First-principles data

Crystal, System, Method, Remark, "Thickness-extensional coupling factor squared, k_t² [%]"
Li-Ti co-doped wurtzite AlN with 8.33% Li and 16.7% Ti on the cation sites, "0 GPa, Al₃₆Ti₈Li₄N₄₈ quasirandom supercell, single configuration", PBEsol, the same calculation in r2SCAN+rVV10 missed its lab check, 14.8